Simulation summary

Compound & Symmetry & Case & Theory & Remark & Result \\
\hline
PtPdSi₂ & Pmn2₁, orthorhombic & - & HISS & - & volume per atom 14.6 A^3/atom \\
MoNbN & P3m1, trigonal & (112̄0) surface plane, film 7.7 angstroms in thickness & DFT (r2SCAN) & - & γ_surf 2.35 J/m2 \\
SrB₂PtO₆ & R3̄, rhombohedral & cobalt dopant on a boron site, on 1 of 8 sublattice sites & hybrid DFT (HSE06) & doubtful: two programs disagree under PBEsol & computed widest gap in the density of states around EF 3.009 eV; computed HOMO-LUMO gap 3.009 eV; total spin moment ms of the cell 4 Bohr magnetons; largest local spin magnetic moment μ_spin 2.978 Bohr magnetons \\
ordered SnS₁.₅Se₀.₅ & Cm, monoclinic & arsenic dopant on a sulfur site (site 3 of 3), 5.56% As substitution & hybrid DFT (HSE06) & - & computed widest gap in the density of states around EF 0.608 eV; computed HOMO-LUMO gap 0.428 eV; total spin moment ms of the cell 1 Bohr magnetons; largest local spin magnetic moment μ_spin 0.276 Bohr magnetons \\